Within DD-PBE0 on HSE06 geometries, B on Si's site next to interstitial Mn in diamond cubic Si (Fd-3m) (charge +1, spin 5/2, about C3v symmetry, nucleus: Mn with 1 B at 2.21 Å and 9 Si at 2.48 to 2.82 Å, part of the defect and with the most spin) is found to have a local spin population from Voronoi analysis of 3.765 electrons.
Within HSE06 on r2SCAN geometries, an In atom (bonded to 6 O; 3.56 Å from the defect) at an O vacancy holding two H (charge +2; as one H on metal and a hydroxyl; the missing O was bonded to 4 In; nearest metals In at 1.9 Å, In at 2.2 Å, In at 2.3 Å, In at 2.5 Å and In at 3.7 Å) in amorphous In2O3 (remark: such values missed their lab check, which had only other elements; a learned potential made the glass) is found to have a ¹¹⁵In C_Q of 149 MHz.
Within HSE06 ΔSCF on r2SCAN+rVV10 geometries, a surface O atom (bonded to Al, and to Ta of the adsorbate; 0.4 Å above the adsorbate-free surface's top heavy atom) beside the adsorbed product of the step O-H* + Ta(NMe2)5 → O-Ta(NMe2)4* + HNMe2 on surface-hydroxylated (0001) α-Al2O3 (areal density of bridging OH = 15.3 nm⁻²) (adsorption density 0.73 nm⁻²) (remark: its lab check passed, but had no case like this; the product may have lower forms) is found to have an O 1s binding energy (referenced to the vacuum level of the adsorbate-free surface, calibrated to one measured line) of 534.18 eV and an O 1s chemical shift referenced to the substrate's own O 1s line of 0.02 eV.
Within LAK, InNbS2 (P-6m2) (r2SCAN structure) is found to have a (ρ₀λ)_a, constant mean free path of 21.2 ×10⁻¹⁶ Ω m², a ρ₀λ product along c (constant mean free path approximation) of 41.5 ×10⁻¹⁶ Ω m² and a ρ·λ (constant-MFP model, with ρ taken as 3/Tr σ) of 25.4 ×10⁻¹⁶ Ω m².